DFT results

[DFT-PBEsol] MnPt15 [Pm-3m, #221]: ΔEf = 0.06 eV/atom
[DFT (LDA)] 51R-SiC [R3m, #160] (remark: doubtful: it includes the strain energy of another functional's geometry): ΔEf = -0.25 eV/atom; vs experimental value: SiC (phase not stated): formation enthalpy = -65.3 kJ/mol, or -0.338 eV/atom (298 K)
[WC] InGa5P3Sb3 [P3m1, #156] (remark: doubtful: it includes the strain energy of another functional's geometry): ΔEf = -0.14 eV/atom
[DFT-PBEsol] Zn2Pb5S5Se2 [Cm, #8]: ΔEf = -0.52 eV/atom